crystal & space group & method & result & lab value \\
\hline
magnesium orthosilicate (Mg$_{2}$SiO$_{4}$) & Fd$\bar{3}$m, no. 227 & GGA-PBEsol & minimum optical phonon frequency ω$_{min}$ at the Γ point (imaginary modes negative) 201.7 cm-1; directionally averaged lattice thermal conductivity κ$_{L}$ at 300 K 31.79 W/(m K); orientation-averaged phonon thermal conductivity at 300 K for isotopically pure material 32.74 W/(m K) & Mg2SiO4 (forsterite, Pnma): thermal conductivity = 5.1 W/(m K) (average value) \\
TaW$_{3}$ & Immm, no. 71 & HISS & minimum optical phonon frequency ω$_{min}$ at the Γ point (imaginary modes negative) 158.0 cm-1 & - \\